| compound | symmetry | system | theory | remark | result | measured |
|---|---|---|---|---|---|---|
| ordered In₀.₂₅Al₀.₅Ga₀.₂₅As₀.₅P₀.₅ | Cm | - | PBEsol | - | photon energy at which the absorption coefficient reaches 10 μm⁻¹ 2.389 eV; R at 589 nm 35.68 %; real refractive index (589 nm) 3.951; k at 589 nm 0.242; real refractive index (193 nm) 1.165; k at 193 nm 2.559 | - |
| ordered GaTe₀.₁₂₅Se₀.₅S₀.₃₇₅ | P3m1 | - | rev-vdW-DF2 | - | ΔE_f -0.6 eV/atom | - |
| scheelite SrWO4 | I41/a | - | HSE06 | - | calculated band gap 6.1 eV | - |
| TaPd₇ | Fm3̄m | - | PBEsol | - | density of states within about 0.2 eV of the Fermi energy 0.804 states/eV per atom | - |
| LaMg₂Si₂ | P3̄m1 | - | BEEF-vdW | - | elastic tensor component C33 82.61 GPa; elastic tensor component C44 31.66 GPa; isotropic Poisson ratio (VRH) 0.285; isotropic aggregate V_P 5.357 km s⁻¹; transverse acoustic velocity v_T in polycrystalline form 2.938 km s⁻¹; Debye temperature from elastic wave velocities 334.6 K | - |
| Na₅Co₂S₄Br | I4mm | - | PET-OMat-S (machine-learned potential) | - | min. optical phonon freq. at Γ (imag. as negative) 56.88 1/cm | - |
| Ta6V2Pd | Immm | +0.5% uniaxial strain along [010] | r2SCAN+SOC | - | density of states within about 0.2 eV of the Fermi energy 0.860 states/eV per atom | - |
| Sr₂Fe₂O₅ | Pbcm | +0.8% uniaxial strain along [010] | r2SCAN | - | density of states within about 0.4 eV of the Fermi energy 0.173 states/eV per atom; spin polarisation near the Fermi level -65.66 %; maximum spin magnetic moment on a single atom 3.806 μ_B; E_strained − E_unstrained 0.385 meV per atom; uniaxial stress σ (positive in tension) 0.621 GPa | unstrained Sr2Fe2O5 (Pnma): ordered moment 4.5 μB (for Fe, 77 K) |
| Cs₂ScCl₅ | P4/mmm | - | HSE12s | - | cell volume per atom 36 A^3/atom | - |
| FrCrSe₂ | R3̄m | - | PBEsol | without LO-TO splitting | highest-frequency Γ mode without LO–TO splitting 246 1/cm | - |
| B2 NiHf | Pm3̄m | - | N12-SX | - | calculated band gap 0.0 eV | - |
| ordered Ga₀.₅Al₀.₅Te₀.₁₂₅Se₀.₈₇₅ | P3m1 | +1.5% biaxial strain in the (0001) plane | TASK | - | calculated lowest direct band-gap energy E_dir 2.270 eV | - |
| NiGe₄ | P3₁21 | -1% biaxial strain in the (0001) plane | r2SCAN | - | cell volume per atom 16 A^3/atom | - |
| ordered BaMg₂Zn₀.₅Cd₀.₅Ni | P4mm | - | PBEsol | without LO-TO splitting | highest-frequency Γ mode without LO–TO splitting 246 1/cm | - |
| C₈H₉N₃O₂Se₂ | P1̄ | - | r2SCAN+D3(BJ) | - | cell volume per atom 11 A^3/atom | - |
| ordered MgGeS₁.₅Se₀.₅ | R3̄m | - | PET-OMat-S (machine-learned potential) | without LO-TO splitting | highest-frequency Γ mode without LO–TO splitting 338 1/cm | - |
| silicon disulfide (SiS₂) | P4₂/nmc | - | MACE-MPA-0+D3(BJ) (machine-learned potential) | - | elastic tensor component C44 11.74 GPa; isotropic Poisson ratio (VRH) 0.266 | - |
| MgCo2O3 | C2/m | - | PET-OMat-S (machine-learned potential) | - | cell volume per atom 10 A^3/atom | - |
| LaScAl₂O₆ | P4/mmm | - | AM05 | - | cell volume per atom 10 A^3/atom | - |
| NbAu | P4/mmm | -1% biaxial strain in the (001) plane | optB88-vdW | - | calculated band gap 0.0 eV | - |
| CuAl2AsSe2 | I-4m2 | - | HSE06 | doubtful: it includes the strain energy of another functional's geometry | ΔE_f -0.7 eV/atom | - |
| AgAl₂AsSe₂ | I4̄m2 | - | r2SCAN | - | ΔE_f -0.7 eV/atom | - |
| FePt₄PdP | P4/mmm | - | PBEsol | - | total magnetic moment per atom 0.0 μB per atom | - |
| TiWS₂Se₂ | P3̄m1 | +0.5% biaxial strain in the (0001) plane | OFR2 | - | density of states within about 0.4 eV of the Fermi energy 0.263 states/eV per atom | - |